pristine (001) facet of m-HfO<sub>2</sub>, Si atom (bonded to 3 Cl and Si) of intact adsorbed Si2Cl6, adsorbed at a surface density of 0.95 × 10¹⁴ per cm²
functional: HSE06 ΔSCF on r2SCAN+rVV10 geometries
remark: its lab check passed, but had no case like this; the surface is metastable, as it has a lower form; at best metastable, as a reacted form is lower
BE(Si 2p3/2) relative to E<sub>vac</sub> of the surface prior to adsorption (single-line experimental calibration): 107.60 eV

α-cristobalite-type SiO<sub>2</sub>(101) with a surface fluorine concentration of 4.9 × 10¹⁸ atoms m⁻², surface Si atom (bonded to 3 O and F, and to N of the adsorbate; 1.1 Å below the adsorbate-free surface's top heavy atom) beside intact adsorbed Hf(NEtMe)4, adsorbed at a surface density of 0.61 × 10¹⁴ per cm²
functional: r2SCAN ΔSCF on r2SCAN+rVV10 geometries
remark: its lab check passed, but had no case like this
BE(Si 2p3/2) relative to E<sub>vac</sub> of the surface prior to adsorption (single-line experimental calibration): 109.32 eV
Si 2p3/2 core-level shift with respect to the substrate line: -0.46 eV
initial-state contribution to the Si 2p3/2 core-level shift relative to the substrate peak: 0.07 eV
Si 2p3/2 XPS shift due to final-state effects, measured from the substrate's own peak: -0.53 eV

clean Ta(110), Si atom (in SiH2; bonded to 2 H, and to 3 Ta of the surface) of the adsorbed product of the step SiH2Cl* → SiH2* + Cl* (earlier: SiH2Cl2 dissociates at its bond to Cl), adsorbed at a surface density of 0.81 × 10¹⁴ per cm²
functional: RPBE ΔSCF on r2SCAN+rVV10 geometries
remark: its lab check passed, but had no case like this; the product may have lower forms
Si 2p3/2 core-level binding energy (CLBE, Fermi-level reference, aligned to one measured peak): 98.93 eV

clean Mo(110), Si atom (bonded to 2 H and 2 N, and to 2 Mo of the surface) of intact adsorbed SiH2(NMe2)2, adsorbed at a surface density of 0.89 × 10¹⁴ per cm²
functional: r2SCAN ΔSCF on r2SCAN+rVV10 geometries
remark: its lab check passed, but had no case like this
Si 2p3/2 core-level binding energy (CLBE, Fermi-level reference, aligned to one measured peak): 100.56 eV